the gas-phase dissociation CrO2F → CrO2 + F / r2SCAN-D4//ωB97X-D3(BJ) (remark: not checked against measurements; the double hybrid and the other functionals disagree) / bond dissociation energy at 0 K 5.38 eV
gas-phase dissociation nBu → C2H5 + C2H4, parent molecule: butyl radical / B2GP-PLYP-D3(BJ)//ωB97X-D3(BJ) (remark: not checked against measurements) / bond dissociation energy at 0 K 0.91 eV